PET-MAD-S 1.6 (machine-learned potential) run on SnSi7 in P3m1 finished: lowest Γ-point phonon frequency excluding acoustic modes (imaginary reported as negative) = 62.34 cm⁻¹
DFT-PBE run on In2Al2BN5 in R3m, 12 GPa finished: volume strain ε_V = -6.360 %